First-principles data

1. CaLaAuGe (F-43m): DFT-r2SCAN mean atoms-in-molecules (AIM) basin volume for Ca 14.2 Å3, mean atoms-in-molecules (AIM) basin volume for La 22.9 Å3, mean atoms-in-molecules (AIM) basin volume for Au 31.7 Å3, mean atoms-in-molecules (AIM) basin volume for Ge 32.8 Å3
2. MnVF6 (P-1): r²SCAN+U mean atoms-in-molecules (AIM) basin volume for Mn 9.7 Å3, mean atoms-in-molecules (AIM) basin volume for V 6.5 Å3, mean atoms-in-molecules (AIM) basin volume for F 14.8 Å3
3. CuMgSi2O6 (C2/c): r²SCAN+U mean atoms-in-molecules (AIM) basin volume for Cu 8.8 Å3, mean atoms-in-molecules (AIM) basin volume for Mg 4.9 Å3, mean atoms-in-molecules (AIM) basin volume for Si 2.8 Å3, mean atoms-in-molecules (AIM) basin volume for O 13.9 Å3
4. TiIn (Pmma): DFT-r2SCAN mean atoms-in-molecules (AIM) basin volume for Ti 14.3 Å3, mean atoms-in-molecules (AIM) basin volume for In 24.6 Å3
5. HfTiC (C2/m): DFT-r2SCAN mean atoms-in-molecules (AIM) basin volume for Hf 18.1 Å3, mean atoms-in-molecules (AIM) basin volume for Ti 12.5 Å3, mean atoms-in-molecules (AIM) basin volume for C 14.3 Å3
6. Ag2Pb2US6 (C2/m): r²SCAN+rVV10 mean atoms-in-molecules (AIM) basin volume for Ag 20.4 Å3, mean atoms-in-molecules (AIM) basin volume for Pb 24.3 Å3, mean atoms-in-molecules (AIM) basin volume for U 17.4 Å3, mean atoms-in-molecules (AIM) basin volume for S 28.0 Å3
7. CsRbHBr3 (Cmcm): r²SCAN+rVV10 mean atoms-in-molecules (AIM) basin volume for Cs 40.5 Å3, mean atoms-in-molecules (AIM) basin volume for Rb 30.0 Å3, mean atoms-in-molecules (AIM) basin volume for H 3.9 Å3, mean atoms-in-molecules (AIM) basin volume for Br 46.5 Å3
8. Rb4ScSbCl12 (P4/mmm): r²SCAN+rVV10 mean atoms-in-molecules (AIM) basin volume for Rb 27.3 Å3, mean atoms-in-molecules (AIM) basin volume for Sc 9.4 Å3, mean atoms-in-molecules (AIM) basin volume for Sb 12.2 Å3, mean atoms-in-molecules (AIM) basin volume for Cl 30.8 Å3
9. CuAu (C2/m): DFT-r2SCAN mean atoms-in-molecules (AIM) basin volume for Cu 11.1 Å3, mean atoms-in-molecules (AIM) basin volume for Au 17.9 Å3
10. La2Pt4Al5 (Fmmm): DFT-r2SCAN mean atoms-in-molecules (AIM) basin volume for La 21.7 Å3, mean atoms-in-molecules (AIM) basin volume for Pt 30.7 Å3, mean atoms-in-molecules (AIM) basin volume for Al 9.5 Å3
11. Rb2KUCl6 (C2/m): r²SCAN+U mean atoms-in-molecules (AIM) basin volume for Rb 31.0 Å3, mean atoms-in-molecules (AIM) basin volume for K 21.1 Å3, mean atoms-in-molecules (AIM) basin volume for U 21.6 Å3, mean atoms-in-molecules (AIM) basin volume for Cl 38.9 Å3
12. HfTiV4 (F-43m): DFT-r2SCAN mean atoms-in-molecules (AIM) basin volume for Hf 16.9 Å3, mean atoms-in-molecules (AIM) basin volume for Ti 12.3 Å3, mean atoms-in-molecules (AIM) basin volume for V 16.8 Å3
13. Sc2HfN3 (P-3m1): DFT-r2SCAN mean atoms-in-molecules (AIM) basin volume for Sc 8.8 Å3, mean atoms-in-molecules (AIM) basin volume for Hf 10.8 Å3, mean atoms-in-molecules (AIM) basin volume for N 13.4 Å3
14. MnAuSb2 (Pm): DFT-r2SCAN mean atoms-in-molecules (AIM) basin volume for Mn 13.7 Å3, mean atoms-in-molecules (AIM) basin volume for Au 22.9 Å3, mean atoms-in-molecules (AIM) basin volume for Sb 25.6 Å3
15. BaMg2Zn (Cmcm): DFT-r2SCAN mean atoms-in-molecules (AIM) basin volume for Ba 33.4 Å3, mean atoms-in-molecules (AIM) basin volume for Mg 18.9 Å3, mean atoms-in-molecules (AIM) basin volume for Zn 47.2 Å3
16. La2Pt4ZnSb3 (P-4m2): DFT-r2SCAN mean atoms-in-molecules (AIM) basin volume for La 22.5 Å3, mean atoms-in-molecules (AIM) basin volume for Pt 24.2 Å3, mean atoms-in-molecules (AIM) basin volume for Zn 14.4 Å3, mean atoms-in-molecules (AIM) basin volume for Sb 21.1 Å3
17. Cs2LiEuBr6 (Fm-3m): r²SCAN+rVV10 mean atoms-in-molecules (AIM) basin volume for Cs 39.3 Å3, mean atoms-in-molecules (AIM) basin volume for Li 3.8 Å3, mean atoms-in-molecules (AIM) basin volume for Eu 17.6 Å3, mean atoms-in-molecules (AIM) basin volume for Br 39.4 Å3
18. Ni2RhPt (I-4m2): DFT-r2SCAN mean atoms-in-molecules (AIM) basin volume for Ni 10.3 Å3, mean atoms-in-molecules (AIM) basin volume for Rh 14.1 Å3, mean atoms-in-molecules (AIM) basin volume for Pt 16.5 Å3
19. Sc2VRh5B2 (P4/mbm): DFT-r2SCAN mean atoms-in-molecules (AIM) basin volume for Sc 9.8 Å3, mean atoms-in-molecules (AIM) basin volume for V 10.3 Å3, mean atoms-in-molecules (AIM) basin volume for Rh 17.5 Å3, mean atoms-in-molecules (AIM) basin volume for B 7.5 Å3
20. Zn4GaAl7 (P-3m1): DFT-r2SCAN mean atoms-in-molecules (AIM) basin volume for Zn 16.6 Å3, mean atoms-in-molecules (AIM) basin volume for Ga 18.1 Å3, mean atoms-in-molecules (AIM) basin volume for Al 14.6 Å3
21. BaPd3Au9 (C2/m): DFT-r2SCAN mean atoms-in-molecules (AIM) basin volume for Ba 22.9 Å3, mean atoms-in-molecules (AIM) basin volume for Pd 16.0 Å3, mean atoms-in-molecules (AIM) basin volume for Au 19.6 Å3
22. Fe4Ni3 (I4/mmm): DFT-r2SCAN mean atoms-in-molecules (AIM) basin volume for Fe 11.2 Å3, mean atoms-in-molecules (AIM) basin volume for Ni 11.8 Å3
23. Ca2FeNbO6 (P21/c): r²SCAN+U mean atoms-in-molecules (AIM) basin volume for Ca 11.4 Å3, mean atoms-in-molecules (AIM) basin volume for Fe 7.5 Å3, mean atoms-in-molecules (AIM) basin volume for Nb 8.7 Å3, mean atoms-in-molecules (AIM) basin volume for O 13.0 Å3
24. CsAl(NH2)4 (P4/n): r²SCAN+rVV10 mean atoms-in-molecules (AIM) basin volume for Cs 34.3 Å3, mean atoms-in-molecules (AIM) basin volume for Al 3.8 Å3, mean atoms-in-molecules (AIM) basin volume for N 18.6 Å3, mean atoms-in-molecules (AIM) basin volume for H 3.7 Å3